the reaction SiH2I2* → SiHI2* + H* on Ni/Si-terminated NiSi(111) precovered with 8.6 CO per nm², 1.16 nm² cell by harmonic transition-state theory on r2SCAN+rVV10//rev-vdW-DF2 (remark: the same calculation in rev-vdW-DF2 missed its lab check on clean surfaces' barriers; the surface itself rearranges; the layer rearranges into a higher form than its reference, and a lower one may exist; the barrier may be too low, as DFT didn't follow the whole path) → log10 of the backward rate constant in s⁻¹ (300 °C, per site at unit coverages) 1.0, log10 of the reaction probability per collision from the gas (300 °C, if the layer doesn't block it) -17.7
HCOOH* → HCOO* + H* on EtCp-precovered Ru(10-15) (1.8 EtCp/nm²), lateral cell area: 1.69 nm² by harmonic transition-state theory on optB88-vdW//rev-vdW-DF2 (remark: the same calculation in rev-vdW-DF2 missed its lab check on clean surfaces' barriers) → log10 of the backward rate constant in s⁻¹ (300 °C, per site at unit coverages) -1.7
the reaction RhCp(CO)2* + O* → Rh(CO)2* + cyclo[CH(O)CHCHCHCH]* on Rh(111) by harmonic transition-state theory on RPBE//rev-vdW-DF2 (remark: a ligand is bound by another atom than usual; only an estimate, as no saddle converged) → log10 of the backward rate constant in s⁻¹ (300 °C, per site at unit coverages) -1.3
H2* → 2 H* on Cp-precovered Ir(211) (2.2 Cp/nm²), lateral cell area: 1.82 nm² by harmonic transition-state theory on optB88-vdW//rev-vdW-DF2 (remark: the same calculation in rev-vdW-DF2 missed its lab check on clean surfaces' barriers; the saddle is mainly another motion than the bond's breaking) → log10 of the backward rate constant in s⁻¹ (300 °C, per site at unit coverages) 3.7
surface reaction HCOOH_ads → CHOH_ads + O_ads on Mo(110) with 2.9 × 10¹⁴ cm⁻² of preadsorbed (CH3)3CN, lateral cell area: 1.75 nm² by harmonic transition-state theory on RPBE//rev-vdW-DF2 → log10 of the backward rate constant in s⁻¹ (300 °C, per site at unit coverages) -3.4